Calculated properties

α-cristobalite SiO2(101) with 4.9 single silanols per nm², reaction O-H* + V(NEtMe)4 → O-V(NEtMe)3* + HNEtMe (first ligand exchange), 1.63 nm² cell
functional: ωB97M-V//r2SCAN+rVV10
remark: r2SCAN+rVV10 missed its lab check on barriers; a barrierless path may exist; a higher saddle may lie on the way; other bonds change too; the saddle covers only a later part of the step; the saddle covers only part of the step
barrier for the back reaction of the adsorbed products: 0.80 eV

HfCp(NMe2)3 adsorbed on aminated monoclinic HfO2(001), with 3.8 bridging NH2 and 3.8 bridging OH per nm², coverage 0.95 per nm², intact
functional: r2SCAN+rVV10
remark: the surface is metastable, as it has a lower form
adsorbate charge state from Bader charge analysis (net charge, electron gain negative): 0.01 e
adsorption-induced change in vacuum level, ΔE$_{vac}$: -0.15 eV